Calculated properties

Within r²SCAN, the Br_I defect in Rb3OI (Pm-3m) (substituted fraction x = 1/7) is found to have a substitution energy of -0.30 eV. Within PBEsol, the Se_Br defect in Ac2PH2Br (P-3m1) (substituted fraction x = 1/4) is found to have a substitution energy of 1.19 eV. The Ca_Sc defect in Sc2C (P-3m1) (substituted fraction x = 1/18) was studied in optB86b-vdW (remark: doubtful: it includes the strain energy of another functional's geometry), where its substitution energy equals 1.21 eV. Within r²SCAN, the Cd_Ru defect in marcasite-type RuN2 (substituted fraction x = 1/8) is found to have a substitution energy of 1.37 eV. Within PBEsol, Mg substituting for Cu in Cu2HgGeS2Te2 (Fmm2) (1 in 8) is found to have a substitution energy of -1.21 eV. Within LDA, the In_Zn defect in La2Rh3Zn (R-3m) (substituted fraction x = 1/4) (remark: doubtful: it includes the strain energy of another functional's geometry) is found to have a substitution energy of 0.10 eV. The Ge_Si defect (site 6 of 8) in Mo2Co2Ni3Si8 (R3m) (substituted fraction x = 1/24) was studied in optB88-vdW (remark: doubtful: it includes the strain energy of another functional's geometry), where its substitution energy equals 0.29 eV. Within r2SCAN+SOC, the Pt_Ge defect in Hf4Co7Ge6 (Im-3m) (substituted fraction x = 1/12) is found to have a substitution energy of 0.61 eV.